ωB97M-V//ωB97X-D3(BJ) predicts that the gas-phase dissociation B(NH2)(NHtBu)2⁺ → B(NH2)(NHtBu)⁺ + NHtBu (remark: not checked against measurements) has a dissociation energy at 0 K of 2.43 eV. PBEsol on HSE06 geometries gives substitutional Al on the Mg site next to the H interstitial (Al_Mg–Hᵢ) in magnesium oxide (charge +1, spin 1/2, about Cs symmetry, nucleus: Mg with 1 H at 1.87 Å and 6 O at 2.07 to 2.20 Å, 1.87 Å from the atom with the most spin, mean of 2 alike) (remark: this charge is never the stable one; the isotropic part lacks core polarization) an isotropic ²⁵Mg hyperfine coupling a of 0.29 MHz and an axial ²⁵Mg hyperfine coupling b (A∥ = a + 2b) of -0.68 MHz. PBE0-D3(BJ)/SMD//B3LYP-D4 predicts that the aqueous cleavage of the Si-O bond of Si(OH)-O at a corner of the cube Si8O12, whose other corners bear H (a cluster model of SiO2) by F⁻ (3 further explicit waters, etchant at 1 mol/L, associative path) (remark: this method missed its lab check) has a Gibbs energy barrier at 25 °C (largest rise from the reactants or any minimum reached first) of 67.7 kJ/mol and a log10 of the Eyring rate per bond in s⁻¹ (25 °C, 1 mol/L of etchant) of 0.9. ωB97M-V/SMD//B3LYP-D4 predicts that the aqueous cleavage of the Ge-Ge bond of Ge(GeH3)2(OH)-GeH3 (a cluster model of germanium) by acid hydrolysis with H3O⁺ (3 further explicit waters, etchant at 1 mol/L, direct path with no adduct) (remark: this method missed its lab check; probably too high, as the hydronium must stay beside the bond; ωB97M-V's barriers for Ge and SiGe are far above those from measured etch rates) has a Gibbs energy barrier at 25 °C (largest rise from the reactants or any minimum reached first) of 163.7 kJ/mol, a log10 of the Eyring rate per bond in s⁻¹ (25 °C, 1 mol/L of etchant) of -15.9 and a log10 of the second-order Eyring rate constant per bond in L mol⁻¹ s⁻¹ (25 °C, dilute limit) of -15.9. RPBE on r2SCAN geometries predicts that Hf substituting for W in amorphous W₅₀Si₂₀N₃₀ (site-averaged) (remark: not checked against measurements; a learned potential made the glass) has a substitution energy (against bulk Hf and bulk W) of -1.51 eV. HSE06 on r2SCAN geometries gives the recoil ejection of HfBr2 from the surface of initially bare monoclinic HfO2(-111), then modified (O replaced by 2 Br: 5.3 per nm²) (kick along the outward normal to the group HfBr2 as a whole, which has 3 Hf-Br and 1 Hf-O bonds to the surface and whose Hf lies 2.07 Å below the highest atom, 1.31 nm² cell at 0 K) (remark: not checked against measurements) a frozen-atom removal energy (to take neutral HfBr2 far away with every atom frozen) of 11.04 eV. DFT (r2SCAN) gives an O atom (bonded to 2 In and 1 Ga; 3.45 Å from the defect) at an O vacancy with one H 2.3 Å away (charge -1; as H on metal; the missing O was bonded to 1 In and 3 Ga; the metals nearest to the vacant site are Ga at 1.6 Å, Ga at 1.7 Å, Ga at 2.3 Å, In at 2.7 Å and Ga at 3.3 Å) in In-Ga-O in the amorphous phase (In:Ga at. ratio 1:2) (remark: not checked against measurements; a learned potential made the glass; metals trap two of the electrons, and in HSE06 such forms are almost never as stable as charge +1; without the cell's charged background, about 0.2 eV higher per unit of positive charge; with the core hole its sign may differ) an initial-state O 1s binding-energy shift (relative to its element's mean in the defect-free film) of -0.52 eV and an initial-state O 1s binding-energy shift (relative to the same atom without the defect) of -0.32 eV. PBEsol ΔSCF on r2SCAN+rVV10 geometries gives a Cl atom (bonded to 3 Ta of the surface; one of 2 alike) of reacted SiH2Cl2 (split into SiH (on Ta), H (on Ta) and 2 × Cl (on Ta)) on clean Ta(110) surface (areal coverage of 0.81 per square nanometer) (remark: not checked against measurements; other products may be lower) a core-level Cl 2p3/2 binding-energy shift (relative to Cl bonded to Si in gaseous SiH2Cl2, after adding the adsorbate-free surface's work function) of -2.03 eV.